Formula & Case & Theory & Remark & Result \\
\hline
cubic boron arsenide & Al interstitial, with the pure elements as reservoirs & HSE06 hybrid DFT & a lower state may be missing; not checked against measurements & formation energy with the Fermi level at midgap 6.65 eV; stable charge state q at midgap EF 2 e; E_f(q = +3, EF = E_VBM) 4.29 eV; E_f(q = +2, EF = E_VBM) 4.82 eV; E_f(q = +1, EF = E_VBM) 5.77 eV; E_f(q = 0, EF = E_VBM) 7.54 eV \\
cubic indium(III) oxide & Cu interstitial, with the pure elements as reservoirs & rev-vdW-DF2 with HSE06 band edges & a lower state may be missing; not checked against measurements & formation energy with the Fermi level at midgap 1.15 eV; stable charge state q at midgap EF 2 e \\